{"formula": "hydroxylated monoclinic HfO2(001), with 7.6 bridging OH per nm², then modified (OH replaced by F: 0.9 per nm²)", "case": "recoil ejection of F from the surface, kick along the outward normal to the F atom, which has 2 F-Hf bonds to the surface and lies 0.60 Å below the highest atom, 1.06 nm² cell at 0 K, one trajectory after a recoil of 9.518 eV", "xc": "r2SCAN molecular dynamics", "remark": "the fragment may still share charge with the slab where its flight was stopped", "force pulling the F back (at 5.58 fs) [eV/Å]": 2.81, "force pulling the F back (at 11.61 fs) [eV/Å]": 2.82, "force pulling the F back (at 17.13 fs) [eV/Å]": 2.27, "force pulling the F back (at 24.39 fs) [eV/Å]": 1.57, "force pulling the F back (at 32.31 fs) [eV/Å]": 1.13, "force pulling the F back (at 39.35 fs) [eV/Å]": 0.91}